Computed values

| Formula | System | Functional | Remark | Energy of the transition state relative to the neutral dangling bond alone and HCl in the gas [eV] |
|---|---|---|---|---|
| Si dangling bond back-bonded to three Si atoms near the HfSiO<sub>4</sub>/Si(001) interface | 0.6 Å into the Si from interface 1, the upper (001) face of Si against HfSiO4, total charge 0, reaction: among the atoms of Si• + HCl, a step that breaks Cl-H and forms Si-H | LC-ωPBE | one path at one site in one model; a more direct path may be much lower; not checked against measurements | 0.99 |
| C3≡Si• dangling bond near the Al<sub>2</sub>O<sub>3</sub>/4H-SiC(0001) interface | 0.8 Å into the 4H-SiC from interface 1, the Si face, (0001), of 4H-SiC against Al2O3, total charge 0, reaction: Si• + HCl → Si-Cl + H | r²SCAN+rVV10 | one path at one site in one model; a doubtful saddle; no saddle lies above both ends; not checked against measurements | 0.60 |